Simulation summary

ZrTaCN (R3m) by DFT-PBEsol -> volume 11.5 Å³/atom